DFT results

According to r2SCAN, MnFeAsO6 (P-421m) has a magnetic moment per atom of 0.00 Bohr magnetons per atom. According to r2SCAN, tetragonal AcIrSi3 (I4mm) has a magnetic moment per atom of 0.00 Bohr magnetons per atom. According to r2SCAN, trigonal Mg2Ir2BeB (P3_212) has a magnetic moment per atom of 0.00 Bohr magnetons per atom. According to r2SCAN, NiAs-type TiAs (P63/mmc) has a magnetic moment per atom of 0.00 Bohr magnetons per atom. At the r²SCAN+U level, monoclinic Ca2MnCl6 (C2/m) (remark: the magnetic order is undecided) shows a magnetic moment per atom of 0.56 Bohr magnetons per atom. At the r²SCAN+rVV10 level, trigonal copper(II) iodide (P-3m1) shows a magnetic moment per atom of 0.33 Bohr magnetons per atom. At the r2SCAN level, TiNb (Cmmm) shows a magnetic moment per atom of 0.57 Bohr magnetons per atom. According to r2SCAN, monoclinic NaCaZr2F11 (C2/m) has a magnetic moment per atom of 0.00 Bohr magnetons per atom. According to rev-vdW-DF2, defect chalcopyrite cadmium gallium telluride (I-4) has a magnetic moment per atom of 0.00 Bohr magnetons per atom. According to r²SCAN+rVV10, monoclinic KBiPt2O6 (C2/m) has a magnetic moment per atom of 0.00 Bohr magnetons per atom. At the r²SCAN+U level, tetragonal K2MgFeF6 (P4/mmm) shows a magnetic moment per atom of 0.00 Bohr magnetons per atom. According to PBE, tetragonal NaCo4S4 (I4/m) has a magnetic moment per atom of 0.00 Bohr magnetons per atom. According to r2SCAN, monoclinic IrGe3P3 (Cm) has a magnetic moment per atom of 0.00 Bohr magnetons per atom. At the r2SCAN level, cubic ScPtGe (F-43m) shows a magnetic moment per atom of 0.00 Bohr magnetons per atom. According to HSE06, NaLuO2 (R-3m) has a magnetic moment per atom of 0.00 Bohr magnetons per atom. At the r2SCAN level, hexagonal Ca6Au5P7 (P-62m) shows a magnetic moment per atom of 0.00 Bohr magnetons per atom.